| formula | symmetry | theory | intrinsic spin Hall conductivity calculated with r²SCAN [ħ/e S/cm] | σ_SH (r2SCAN, spin ∥ spin current) [ħ/e S/cm] |
|---|---|---|---|---|
| Au3PtSi | Cm | r2SCAN, intrinsic part, bands filled at 300 K | 371 | 127 |